Simulation summary

Sr₂Pd₃CuSn₄ (space group P4̄m2) by DFT-r2SCAN → closest Cu–Sn contact distance 2.65 Å, closest Pd–Sn contact distance 2.65 Å, closest Sr–Pd contact distance 3.50 Å
MgZn₇Se₈ (space group F4̄3m) by DFT-r2SCAN → closest Zn–Se contact distance 2.45 Å, closest Mg–Se contact distance 2.53 Å
CrTaSe₄ (space group P2/m) by r2SCAN+rVV10 → closest Cr–Se contact distance 2.53 Å, closest Ta–Se contact distance 2.55 Å
WMo2O8 (space group P-3m1) by r2SCAN+rVV10 → closest Mo–O contact distance 1.71 Å, closest W–O contact distance 1.93 Å